hafnium disulphide [P-3m1, No. 164] / DFT (PBE) / calculated density: 5.09 g/cm3 / energy above the convex hull of competing phases: -85 meV per atom / energy of cohesion: 5.75 eV atom⁻¹ [experiment: density = 6.03 g/cm³]